Simulation summary

With r²SCAN+rVV10, we obtain for perovskite SrTiO3:Bi,Sc (2 Bi_Sr + 2 Sc_Ti per 8 f.u.) (one SQS cell, zero stress, Cc symmetry) (remark: not checked against measurements) an average Sc bond length of 2.068 Å, a shortest Sc bond length of 2.021 Å, an effective coordination number of Sc of 5.8, a maximum atomic displacement of Sc relative to its ideal position of 0.15 Å and a maximum atomic displacement of O relative to its ideal position of 0.55 Å.